DFT results

compound, case, method, remark, result
"a-Si3N4 surface terminated by NH2 (4.3 nm⁻²) and NH (4.3 nm⁻²), with Mo(cht)(CO)2 chemisorbed through loss of CO from Mo(cht)(CO)3", "reaction Mo(cht)(CO)2* + H2 → Mo(cht)(CO)2(H2) (which leaves the surface), A = 1.16 nm², P = 10 Pa", transition-state theory on HSE06-D3(BJ)//r2SCAN+rVV10, not checked against measurements; a lower path may exist; its edge-sharing tetrahedra may be unusually reactive; one patch of a glass that a learned potential made; the slab has a lower form, "log10 of the net rate per site in s⁻¹, ignoring competing reactions (150 °C) -8.4; log10 of the net rate per site in s⁻¹, ignoring competing reactions (250 °C) -6.0; log10 of the net rate per site in s⁻¹, ignoring competing reactions (350 °C) -4.4; log10 of the net rate per site in s⁻¹, ignoring competing reactions (450 °C) -3.2"
"SiOCH, modeled as methylated amorphous SiO2 with 2.8 Si-CH3 and 1.4 OH per nm²", "reaction O-H* + Si3H8 → O-SiH2(SiH3)* + SiH4, A = 1.45 nm², P = 10 Pa", transition-state theory on ωB97M-V//r2SCAN+rVV10, r2SCAN+rVV10 missed its lab check on sticking probabilities; one patch of a glass that a learned potential made; the slab may have a lower form; with estimated vibrations, "log10 of the net rate per site in s⁻¹, ignoring competing reactions (150 °C) -16.2; log10 of the net rate per site in s⁻¹, ignoring competing reactions (250 °C) -13.2; log10 of the net rate per site in s⁻¹, ignoring competing reactions (350 °C) -11.2; log10 of the net rate per site in s⁻¹, ignoring competing reactions (450 °C) -9.7"
"hydroxylated monoclinic ZrO2(-111), with 4.5 bridging OH per nm²", "reaction O-H* + Ru(EtCp)2 → O-Ru(EtCp)* + EtCpH (Ru(EtCp)2 = bis(ethylcyclopentadienyl)ruthenium) at a full inhibitor layer of butylphosphonic acid (bound by BuPO3H2 + OH* → PC4H10O3* + H2O; 4.5 per nm²), less one molecule per cell,, 1.33 nm² cell, gas at 10 Pa", transition-state theory on rev-vdW-DF2//r2SCAN+rVV10, "not checked against measurements; from a constrained structure, not a true saddle; the final products' energy is unknown; the reference layer relaxed to a lower form; with estimated vibrations", "log10 of the net rate per site in s⁻¹, ignoring competing reactions (150 °C) -57.5; log10 of the net rate per site in s⁻¹, ignoring competing reactions (250 °C) -46.9; log10 of the net rate per site in s⁻¹, ignoring competing reactions (350 °C) -39.7"
a-Al2O3 (7.2 OH/nm²), "reaction O-H* + MoO2Br2 → O-MoO2Br* + HBr at a full inhibitor layer of bis(dimethylamino)dimethylsilane (bound by SiMe2(NMe2)2 + H* → SiC4H12N* + C2H7N; 1.8 per nm²), A = 1.11 nm², P = 10 Pa", transition-state theory on rev-vdW-DF2//r2SCAN+rVV10, not checked against measurements; an unconfirmed saddle; one patch of a glass that a learned potential made; the slab has a lower form; with estimated vibrations, "log10 of the net rate per site in s⁻¹, ignoring competing reactions (250 °C) 0.7; log10 of the net rate per site in s⁻¹, ignoring competing reactions (400 °C) 0.4; log10 of the net rate per site in s⁻¹, ignoring competing reactions (550 °C) 0.3"
clean (0001) facet of Ru, "reaction HfCp(NMe2)3 → Hf(C5H5)(NMe2)2* + NMe2* (HfCp(NMe2)3 = (cyclopentadienyl)tris(dimethylamido)hafnium) at a full inhibitor layer of trimethoxy(propyl)silane (bound by Si(nPr)(OMe)3 → SiC6H15O3* + ½ H2; 1.9 per nm²), A = 1.57 nm², P = 10 Pa", transition-state theory on r2SCAN+rVV10, "not checked against measurements; a product has no bond to the surface, and might desorb; the inhibitors move aside, over an unknown barrier; the product can fall back, so it assumes a further step that takes 1 s; with estimated vibrations", "log10 of the net rate per site in s⁻¹, ignoring competing reactions (150 °C) -33.8; log10 of the net rate per site in s⁻¹, ignoring competing reactions (250 °C) -31.3; log10 of the net rate per site in s⁻¹, ignoring competing reactions (350 °C) -29.5"
"Si(100)-(2×1) with two H per dimer, one on each dimer atom", "reaction Si-H* + butanal → Si-(butanal·H)*, A = 1.18 nm², P = 10 Pa", transition-state theory on rev-vdW-DF2//r2SCAN+rVV10, this method missed its lab check on sticking probabilities, "log10 of the net rate per site in s⁻¹, ignoring competing reactions (150 °C) -10.1; log10 of the net rate per site in s⁻¹, ignoring competing reactions (250 °C) -8.2; log10 of the net rate per site in s⁻¹, ignoring competing reactions (350 °C) -7.0; log10 of the net rate per site in s⁻¹, ignoring competing reactions (450 °C) -6.0"
bare TiN(100) surface, "reaction [C5H4N]* + Ru(EtCp)(dmpd) → dmpd* + [C5H4N]Ru(EtCp)* (Ru(EtCp)(dmpd) = (2,4-dimethylpentadienyl)(ethylcyclopentadienyl)ruthenium) at a full inhibitor layer of pyridine (bound by pyridine → C5H4N* + ½ H2; 4.5 per nm²), less one molecule per cell,, A = 1.78 nm², P = 10 Pa", transition-state theory on rev-vdW-DF2//r2SCAN+rVV10, "not checked against measurements; a structure isn't fully relaxed; from a constrained structure, not a true saddle; its electronic state is in doubt; the final products' energy is unknown; with estimated vibrations", "log10 of the net rate per site in s⁻¹, ignoring competing reactions (150 °C) -77.1; log10 of the net rate per site in s⁻¹, ignoring competing reactions (250 °C) -62.6; log10 of the net rate per site in s⁻¹, ignoring competing reactions (350 °C) -52.8"
amorphous HfO2 with 6.7 OH per nm², "reaction O-H* + Hf(NMe2)4 → O-Hf(NMe2)3* + HNMe2 (Hf(NMe2)4 = tetrakis(dimethylamido)hafnium) at a full inhibitor layer of CF3COOH (bound by CF3COOH + OH* → C2O2F3* + H2O; 4.2 per nm²), less one molecule per cell,, 1.19 nm² cell, gas at 10 Pa", transition-state theory on ωB97M-V//r2SCAN+rVV10, "not checked against measurements; from a constrained structure, not a true saddle; one patch of a glass that a learned potential made; with estimated vibrations", "log10 of the net rate per site in s⁻¹, ignoring competing reactions (150 °C) 0.4; log10 of the net rate per site in s⁻¹, ignoring competing reactions (250 °C) -0.7; log10 of the net rate per site in s⁻¹, ignoring competing reactions (350 °C) -1.4"
amorphous MoO3 with 4.1 OH/nm² (model of the native oxide on Mo), "reaction O-H* + MoCl5 → O-MoCl4* + HCl (with that O pulled off the surface), A = 1.46 nm², P = 10 Pa", transition-state theory on rev-vdW-DF2//r2SCAN+rVV10, "this method missed its lab check on sticking probabilities; an upper limit; from a constrained structure, not a true saddle; one patch of a glass that a learned potential made; other bonds change too; with estimated vibrations", "log10 of the net rate per site in s⁻¹, ignoring competing reactions (150 °C) 1.0; log10 of the net rate per site in s⁻¹, ignoring competing reactions (250 °C) 0.7; log10 of the net rate per site in s⁻¹, ignoring competing reactions (350 °C) 0.5; log10 of the net rate per site in s⁻¹, ignoring competing reactions (450 °C) 0.4"
clean (110) facet of Mo, "reaction Mo-[C5H13O2Si]* + MoO2Cl2 → Mo-MoOCl2(O[C5H13O2Si])* at a full inhibitor layer of trimethoxy(propyl)silane (bound by Si(nPr)(OMe)3 → SiC5H13O2* + CH2O* + ½ H2; 2.0 per nm²), A = 1.54 nm², P = 10 Pa", transition-state theory on optB88-vdW//r2SCAN+rVV10, "not checked against measurements; from a constrained structure, not a true saddle; the adsorbed precursor is ionized, so this holds only at about one per cell; the product can fall back, so it assumes a further step that takes 1 s; the top may be a constrained point on the way into the layer; with estimated vibrations", "log10 of the net rate per site in s⁻¹, ignoring competing reactions (250 °C) 3.0; log10 of the net rate per site in s⁻¹, ignoring competing reactions (400 °C) -0.8; log10 of the net rate per site in s⁻¹, ignoring competing reactions (550 °C) -3.2"
bare W(110), "reaction Mo(NtBu)2(NMe2)2 → Mo(NtBu)(NMe2)2* + NtBu* (Mo(NtBu)2(NMe2)2 = bis(tert-butylimido)bis(dimethylamido)molybdenum) at a full inhibitor layer of acetic acid (bound by AcOH → C2H3O2* + ½ H2; 7.4 per nm²), less one molecule per cell,, 1.48 nm² cell, gas at 10 Pa", transition-state theory on optB88-vdW//r2SCAN+rVV10, "not checked against measurements; a surface atom is drawn up, over an unknown barrier; from a constrained structure, not a true saddle; the final products' energy is unknown; the inhibitors move aside, over an unknown barrier; with estimated vibrations", "log10 of the net rate per site in s⁻¹, ignoring competing reactions (150 °C) -96.7; log10 of the net rate per site in s⁻¹, ignoring competing reactions (250 °C) -79.5; log10 of the net rate per site in s⁻¹, ignoring competing reactions (350 °C) -67.8"
"Ge(100)-(2×1) with two H per dimer, one on each dimer atom", "reaction Ge-H* + BuSH → Ge-SBu* + H2 (BuSH = butanethiol), A = 1.28 nm², P = 10 Pa", transition-state theory on ωB97M-V//r2SCAN+rVV10, r2SCAN+rVV10 missed its lab check on sticking probabilities, "log10 of the net rate per site in s⁻¹, ignoring competing reactions (150 °C) -20.3; log10 of the net rate per site in s⁻¹, ignoring competing reactions (250 °C) -16.5; log10 of the net rate per site in s⁻¹, ignoring competing reactions (350 °C) -13.8; log10 of the net rate per site in s⁻¹, ignoring competing reactions (450 °C) -11.9"
Cu2O(100) with 5.6×10¹⁴ cm⁻² bridging OH (copper native oxide model), "reaction O-H* + Ru(C6H6)(chd) → O-Ru(C6H6)(chd·H)* (Ru(C6H6)(chd) = (benzene)(1,3-cyclohexadiene)ruthenium), A = 1.43 nm², P = 10 Pa", transition-state theory on r2SCAN+rVV10, "this method missed its lab check on sticking probabilities; a lower path may exist; the product can fall back, so it assumes a further step that takes 1 s; with estimated vibrations", "log10 of the net rate per site in s⁻¹, ignoring competing reactions (150 °C) -9.2; log10 of the net rate per site in s⁻¹, ignoring competing reactions (250 °C) -10.1; log10 of the net rate per site in s⁻¹, ignoring competing reactions (350 °C) -10.6; log10 of the net rate per site in s⁻¹, ignoring competing reactions (450 °C) -10.9"
"amorphous WO3 slab with a surface OH density of 4.1 per nm², modeling the native oxide on tungsten", "reaction Ru(cymene)(chd) → C16H21Ru* + H* (by C-H scission; Ru(cymene)(chd) = (1,3-cyclohexadiene)(p-cymene)ruthenium), A = 1.46 nm², P = 10 Pa", transition-state theory on HSE06-D3(BJ)//r2SCAN+rVV10, "r2SCAN+rVV10 missed its lab check on sticking probabilities; a lower path may exist; an electron probably moves on adsorption; its electronic state is in doubt; one patch of a glass that a learned potential made; the adsorbed molecule is an ion; the product can fall back, so it assumes a further step that takes 1 s; with estimated vibrations", "log10 of the net rate per site in s⁻¹, ignoring competing reactions (150 °C) -15.5; log10 of the net rate per site in s⁻¹, ignoring competing reactions (250 °C) -15.6; log10 of the net rate per site in s⁻¹, ignoring competing reactions (350 °C) -15.6; log10 of the net rate per site in s⁻¹, ignoring competing reactions (450 °C) -15.7"